We ran SevenNet-l3i5 (machine-learned potential) on CoSb2-type IrN2 (-2.4% uniaxial strain along [010]) and found that its energy relative to the unstrained cell is 8.895 meV/atom and its uniaxial stress, positive in tension is -12.72 GPa.
We ran r²SCAN on GaAlAsSb [No. 156] (remark: doubtful: the gap is so narrow that the bands may be crossed or inverted) and found that its calculated smallest direct gap is 0.095 eV.
When Al2CO [P-4m2] (-1% biaxial strain in the (001) plane) is calculated with r²SCAN, the lattice constant a is 3.240 Å, the lattice constant c is 4.191 Å, the density is 3.095 g/cm³, the mean distance to the nearest neighbour is 1.917 Å, the shortest distance from O to its first shell of neighbours is 1.955 Å and the longest distance from O to its first shell of neighbours is 1.955 Å. In the lab, unstrained Al2CO (wurtzite, P63mc) shows a density of 3.09 g/cm³ (X-ray density).
We ran HSE06 on Rb2SeF6 [No. 225] and found that its formation energy is -2.3 eV per atom.
We ran r²SCAN on Ga5AlN4As2 [No. 156] and found that its density of states within about 0.4 eV of the Fermi level is 0.209 states/eV per atom.
We ran r²SCAN on SiGe [P-3m1] (+0.75% biaxial strain in the (0001) plane) and found that its energy relative to the unstrained cell is 1.478 meV/atom and its mean in-plane stress, positive in tension is 1.591 GPa.
When InB2P2Sb [No. 156] is calculated with MS0, the formation energy is 0.2 eV per atom.
When YOF [F-43m] (on the lattice of LaOF) is calculated with PET-OMat-S (machine-learned potential), the lowest optical phonon at the zone centre (negative if imaginary) is 88.97 cm⁻¹.
We ran rSCAN on Zr2CuGe [P4/mmm] (remark: doubtful: it includes the strain energy of another functional's geometry) and found that its formation energy is -0.4 eV per atom.
When MgCd4S2Se3 [No. 44] (+3% biaxial strain in the (001) plane, other dimensions held) is calculated with HSE06, the calculated smallest direct gap is 1.839 eV.
When CuAl [P2/m] is calculated with r²SCAN+SOC, the density of states within about 0.2 eV of the Fermi level is 0.302 states/eV per atom.
We ran GGA-PBEsol on GaAl6As7 [No. 119] and found that its hole mass (harmonic mean over directions) is 0.214 m_e, its shear modulus (Hill average) is 40.08 GPa, its Young's modulus (Hill average) is 101.4 GPa, its elastic constant C11 is 133.3 GPa and its elastic constant C12 is 28.82 GPa.
We ran SCAN on Ti4CrC4 [I4/m] and found that its density of states within about 0.2 eV of the Fermi level is 0.285 states/eV per atom, its spin polarisation near the Fermi level is 5.84 % and its largest spin moment on one atom is 2.747 μB.
When A15 Ta3Sn (-1.5% uniaxial strain along [111]) is calculated with HSE06 (remark: doubtful: the k-mesh, or the interpolation on it, may be too coarse), the density of states within about 0.2 eV of the Fermi level is 0.828 states/eV per atom.
When Sr4NiAu [No. 123] is calculated with r²SCAN, the density of states within about 0.2 eV of the Fermi level is 0.644 states/eV per atom.
We ran GGA-PBEsol on K2NaLiZn2O4 [No. 8] and found that its volume is 14 Å³ per atom.
We ran WC on SnSi7Ge2 [No. 8] (remark: doubtful: it includes the strain energy of another functional's geometry) and found that its formation energy is 0.1 eV per atom.
When In3GaTeS3 [Pm] (+1.5% biaxial strain in the (001) plane, other dimensions held) is calculated with r²SCAN (remark: without LO-TO splitting), the highest zone-center phonon is 334 cm⁻¹.
We ran GGA-PBEsol on CuSn4 [No. 68] and found that its bulk modulus is 62 GPa.
We ran PET-OMat-S+D3(BJ) (machine-learned potential) on ZrRhBi [F-43m] and found that its bulk modulus is 152 GPa.
We ran LDA on Pd2InHf [No. 65] and found that its density of states within about 0.4 eV of the Fermi level is 0.507 states/eV per atom.
We ran SevenNet-0 (machine-learned potential) on CdHg5S4Te2 [No. 156] and found that its formation energy is -0.2 eV per atom.
When MoSnO4 [No. 198] (+1.5% biaxial strain in the (001) plane) is calculated with r²SCAN, the energy relative to the unstrained cell is 0.964 meV/atom and the mean in-plane stress, positive in tension is 0.596 GPa.
We ran GGA-PBEsol on LaIr3Cu2 [No. 191] and found that its density of states within about 0.2 eV of the Fermi level is 0.787 states/eV per atom, its shear modulus (Hill average) is 84.35 GPa, its Young's modulus (Hill average) is 222.3 GPa, its elastic constant C11 is 317.2 GPa, its elastic constant C12 is 173.8 GPa and its elastic constant C13 is 127.7 GPa.
We ran HISS on ScGa4AlP6 [No. 156] (remark: doubtful: the cell is unstable against strain in DFT) and found that its elastic constant C44 is 0.43 GPa and its Poisson's ratio (Hill average) is 0.408.
When MgCd2Be2Te5 [No. 119] (+2.25% shear strain between [001] and [110]) is calculated with GGA-PBEsol, the energy relative to the unstrained cell is 0.964 meV/atom and the shear stress is 0.477 GPa.
When Cd4HgZnSe6 [No. 156] is calculated with TASK, the electron effective mass is 0.13 electron masses.
We ran r²SCAN+SOC on K2CdGeCl6 [R3] and found that its volume is 27 Å³ per atom.
When Rb5NaS2Te [P4/mmm] is calculated with GGA-PBEsol, the volume is 48 Å³ per atom.
We ran optB86b-vdW on CaMgAu2Sn [No. 119] and found that its volume is 23 Å³ per atom.
When Zr4NiCu [No. 65] is calculated with GGA-PBEsol, the elastic Debye temperature is 319.4 K.
When SnSiO4 [I41/a] is calculated with r²SCAN, the lowest optical phonon at the zone centre (negative if imaginary) is 137.9 cm⁻¹, the mean electronic relative permittivity is 4.006, the long-wavelength refractive index (mean over directions) is 2.001 and the birefringence (extraordinary less ordinary index) is 0.010.